Computed values

According to r2SCAN with half a core hole, an O atom (neighbours Ga at 1.84 Å (which has 4 O), Ga at 1.92 Å (4 O), Zn at 2.03 Å (4 O); 2.14 Å from the defect) at an O vacancy (charge 0; the missing O was bonded to 1 In, 2 Ga and 1 Zn; nearest metals Ga at 1.6 Å, In at 1.7 Å, Ga at 2.1 Å, Zn at 2.5 Å and Zn at 3.6 Å) in amorphous InGaZnO_x (In/Ga/Zn molar ratio 1/2/1) (remark: such values missed their lab check; a learned potential made the glass) has a shift of the onset of the O K-edge absorption (relative to the same atom without the defect) of -0.21 eV and a shift of the centroid of the O K-edge absorption (relative to the same atom without the defect) of -0.33 eV.
According to r2SCAN with a full core hole, an O atom (neighbours Ga at 1.84 Å (which has 4 O), Ga at 1.87 Å (4 O), Ga at 2.08 Å (5 O); 3.33 Å from the defect) at an O vacancy (charge +2; the missing O was bonded to 3 Ga; nearest metals Ga at 2.2 Å, Ga at 2.3 Å, Ga at 2.7 Å, Ga at 3.3 Å and Ga at 3.8 Å) in amorphous Ga2O3 (remark: such values missed their lab check; a learned potential made the glass) has a shift of the onset of the O K-edge absorption (relative to the same atom without the defect) of 0.60 eV and a shift of the centroid of the O K-edge absorption (relative to the same atom without the defect) of -0.17 eV.
At the LAK with a full core hole on r2SCAN geometries level, an O atom (of a hydroxyl; neighbours In at 2.14 Å (which has 6 O), Zn at 2.21 Å (6 O); H at 0.981 Å; 0.98 Å from the defect) at interstitial H (charge +1; as a hydroxyl; nearest metals Zn at 2.5 Å, Zn at 2.5 Å, In at 2.6 Å, In at 2.8 Å and In at 3.1 Å) in amorphous InGaZnO4 (remark: such values missed their lab check; a learned potential made the glass; includes a lasting rearrangement of the glass) shows a shift of the onset of the O K-edge absorption (relative to the same atom without the defect) of 1.21 eV and a shift of the centroid of the O K-edge absorption (relative to the same atom without the defect) of 0.73 eV.
According to r2SCAN with a full core hole, an O atom (neighbours Zn at 1.85 Å (which has 3 O), In at 2.09 Å (5 O), Zn at 2.10 Å (4 O), Zn at 2.22 Å (4 O); 2.76 Å from the defect) at an O vacancy (charge 0; the missing O was bonded to 2 In and 3 Zn; nearest metals Zn at 1.7 Å, In at 2.0 Å, Zn at 2.2 Å, Zn at 2.6 Å and In at 2.6 Å) in amorphous In-Zn mixed oxide with a molar In-to-Zn ratio of 1:1 (remark: such values missed their lab check; a learned potential made the glass) has a shift of the onset of the O K-edge absorption (relative to the same atom without the defect) of 0.02 eV and a shift of the centroid of the O K-edge absorption (relative to the same atom without the defect) of -0.12 eV.